| Formula | Space group | Case | Theory | Remark | Result |
|---|---|---|---|---|---|
| Pd$_3$CuSe$_6$ | R3 | Fe$_\text{Pd}$ center (site 1 of 3), 1 in every 12 substituted | PBEsol | doubtful | ΔE$_{sub}$ 0.09 eV |
| AgGa$_7$ | Fm$\bar{3}$m | - | HSE06 | doubtful | density of electronic states g(E) within roughly 0.4 eV on either side of the Fermi level 0.337 states/eV per atom |
| SnPtS$_2$Se$_2$ | C2/m | nanosheet, layer count 2 | HSE06+D3 | - | theoretical E$_g$ 1.51 eV |
| CoNi4 | I4/m | (001) surface, 5.2 Å film | mBEEF | - | density of electronic states g(E) within roughly 0.2 eV on either side of the Fermi level 1.005 states/eV per atom; spin polarization around the Fermi energy -70.14 %; highest spin magnetic moment among all atomic sites 2.028 μB |
| Al$_3$PAs$_2$ | Cmc2$_1$ | - | LDA | - | theoretical E$_g$ 1.69 eV |
| Pt$_3$Pd | P6$_3$/mmc | (10$\bar{1}$0) surface, 9.4 Å thick layer | TASK | - | work function Φ 5.14 eV |
| Yb$_2$CN$_2$O$_2$ | P$\bar{3}$m1 | B$_\text{C}$ center, 1 in every 4 substituted | r²SCAN | - | unit cell dimension a 3.635 Å; c 8.154 Å; average bond length at the dopant site (2 nearest neighbors) 1.334 Å |
| TiGa$_2$F$_8$ | C2/m | Ge$_\text{Ga}$ center, 1 in every 6 substituted | r²SCAN | - | ΔE$_{sub}$ 1.57 eV |